Calculated properties

Task: estimate the PBEsol result for a sheet of MnFeP2Se6.
Answer: VBM depth below vacuum 4.93 eV